At the DFT (PBEsol) level, Cr at the Σ11 (113)[1-10] symmetric tilt grain boundary in fcc Cu (one solute atom per 0.85 nm²) (remark: only its sign in r2SCAN was checked against measurements) shows a Rice-Wang ΔW$_{sep}$ per solute, most favorable free-surface site on either side of the fracture (< 0 embrittling) of 0.21 eV.